[r2SCAN] Sr2BaBN3 (space group P4/mmm): ΔHf = -1.1 eV/atom
[r2SCAN] PtSiGe (space group P42/mmc): calculated density = 9.597 g/cm3, average nearest-neighbor distance = 2.552 Å
[LDA] 3R-MoS2 (space group R3m), +4.5% shear strain between [11-20] and [0001]: E(ε) − E(0) = 2.699 meV per atom, τ = 1.114 GPa
[HSE06] Ti2S (space group P63/mmc), constrained to the Ti2Se lattice: compression modulus = 99 GPa
[HSE06+D3(BJ)] C7H5Br2NO2 (space group P-1): calculated band-gap energy = 3.8 eV
[GFN1-xTB (tight binding)] Al4NAs3 (space group Amm2) (remark: doubtful: it relaxed to a cell whose proportions differ from the given one's by over 8%): cell volume per atom = 18 Å³ per atom
[PBEsol+SOC] Ti3MnFe2 (space group P4/mmm) (remark: doubtful): DOS near EF (about ±0.2 eV) = 0.592 states/eV per atom, largest single-site spin moment (m_max) = 0.452 μ_B
[rev-vdW-DF2] Mo3WO12 (space group Cm): median photon energy hν for optical transitions = 5.265 eV
[HSE06] W2Ru5Pt (space group Amm2): DOS near EF (about ±0.2 eV) = 0.363 states/eV per atom
[SOGGA] CaPt2GaPb (space group P4/nmm): cell volume per atom = 20 Å³ per atom
[r2SCAN+rVV10] As2STe2 (space group R-3m), constrained to the Sc2STe2 lattice: calculated direct band gap = 0.823 eV
[LDA] CuAg (space group Pmma) (remark: doubtful): ⟨vF⟩ = 9.349 10⁵ m/s
[r2SCAN+rVV10] Mn5Fe (space group Cm) (remark: doubtful: it includes the strain energy of another functional's geometry): ΔHf = 0.4 eV/atom
[HSEsol] CaIrPb2 (space group Cmcm): cell volume per atom = 23 Å³ per atom
[r2SCAN+rVV10] Ta3NbW2Pt2 (space group Pmm2): cell volume per atom = 17 Å³ per atom
[HSE06] BeCaO2 (space group I-42d): calculated direct band gap = 6.698 eV, median photon energy hν for optical transitions = 11.98 eV
[HSE06] In2Al6AsPSb6 (space group Cm), ε_biax = -4.5% in the (001) plane, all other strains zero: average nearest-neighbor distance = 2.497 Å, smallest first-neighbour distance of aluminum = 2.371 Å, maximum first-shell bond length around aluminum = 2.624 Å
[rev-vdW-DF2] ZrSnSe2Te2 (space group P-3m1), constrained to the ZrPtSe2Te2 lattice: DOS near EF (about ±0.2 eV) = 0.358 states/eV per atom
[HSE06] Ti2PtNiSi2 (space group R3m), ε_[11-20] = +2.4%, uniaxial: calculated band-gap energy = 1.3 eV
[HSE06] Ga4SiC4 (space group P63mc): calculated direct band gap = 2.869 eV
[rev-vdW-DF2] PuCo2 (space group Fd-3m) (remark: doubtful: it includes the strain energy of another functional's geometry): ΔHf = 0.0 eV/atom
[r2SCAN] InGaPAs (space group Cm), +3% uniaxial strain along [001]: cell volume per atom = 25 Å³ per atom
[PBEsol] SrInVF6 (space group P312), constrained to the CaInVF6 lattice: magnetic moment = 0.2 Bohr magnetons per atom
[PET-OMat-S (machine-learned potential)] Ta2Mo5 (space group R-3m), (10-10)-plane biaxial strain: -2%: cell volume per atom = 16 Å³ per atom
[PBEsol] FeIn2SnO6 (space group R-3), ferromagnetic (0001) planes stacked antiferromagnetically: magnetic moment = 0.0 Bohr magnetons per atom
[HISS] Mn4FePtNi4 (space group P4mm), (001)-plane biaxial strain: -0.8%: magnetic moment = 2.3 Bohr magnetons per atom
[LDA] Pr2ZnSi (space group P4/mmm): ⟨vF⟩ = 0.516 10⁵ m/s, spin polarisation near the Fermi level = 86.69 %, largest single-site spin moment (m_max) = 2.017 μ_B
[r2SCAN] TaW4MoP6 (space group P3m1): calculated band-gap energy = 0.0 eV
[PBEsol+D3(BJ)] CdBi2S4 (space group R-3m), ε_[1-100] = +0.75%, uniaxial: calculated band-gap energy = 0.5 eV
[r2SCAN] Ta2Ir5Co (space group Amm2), (001)-plane biaxial strain: +0.5%: cell volume per atom = 15 Å³ per atom
[PBEsol] NbVMo4 (space group P21/m), (001)-plane biaxial strain: +2.4%: calculated band-gap energy = 0.0 eV
[PBEsol] YUBi2 (space group P4/mmm): lowest zone-centre optic mode frequency (negative when imaginary) = 44.21 1/cm